DFT results

monoclinic Li$_2$TaNbO$_6$ (C2/m)
functional: PBEsol
remark: doubtful: it includes the strain energy of another functional's geometry
energy per atom referenced to the C2 atomic arrangement: -0.677 meV per atom

trigonal TiMoN$_2$ (P3m1)
functional: PW91
electronic density of states near the Fermi level (within about 0.2 eV): 0.537 states/eV per atom
electron spin polarization in an energy window around E$_F$: -7.19 %
maximum spin magnetic moment on a single atom: 0.209 μ_B